Simulation summary

Q: What does r2SCAN give for the complex stacking fault on (1 1 1) with displacement vector 1/6[1 1 -2] in L12 Al3Li (remark: not checked against measurements)?
A: The stacking fault energy is 0.256 J/m².

Q: What does r2SCAN give for the complex stacking fault on (1 1 1) with displacement vector 1/6[1 1 -2] in L12 Al3Lu (remark: not checked against measurements)?
A: The stacking fault energy is 0.622 J/m².

Task: estimate the r2SCAN result for the superlattice extrinsic stacking fault on (1 1 1) with displacement vector 1/3[-1 -1 2] on each of two planes in L12 Al3Sc (remark: not checked against measurements).
Answer: stacking fault energy 0.139 J/m²